formula, space group, theory, formation energy per atom [eV per atom]
K2SnBr4, C2/m, PET-MAD-S 1.6 (machine-learned potential), -1.59